Simulation summary

We ran r²SCAN on Ag16Ba2Li(01-12) (R3m, No. 160) and found that its surface energy is 0.82 J/m². We ran r²SCAN on ScCu3S3 (P63/mmc, No. 194) and found that its volume is 16.5 Å³ per atom.